| Formula | Case | Method | Remark | Mo 3d5/2 core-electron binding energy (CEBE) from EF on a scale anchored to one measured line [eV] | Mo 3d5/2 binding energy shift relative to the substrate peak [eV] | Initial-state part of BE(Mo 3d5/2) − BE(substrate Mo 3d5/2) [eV] | Mo 3d5/2 final-state shift vs. the substrate line [eV] |
|---|---|---|---|---|---|---|---|
| bare Mo(110) | surface Mo atom (bonded to 10 Mo, and to O of the adsorbate; 0.1 Å above the adsorbate-free surface's top heavy atom; one of 2 alike) beside reacted AlMe2(OiPr) (split into C4H10AlO (on Mo) and CH3 (on Mo)), coverage 0.89 per nm² | r2SCAN ΔSCF on r2SCAN+rVV10 geometries | its lab check passed, but had no case like this; other products may be lower | 227.83 | -0.07 | 0.04 | -0.11 |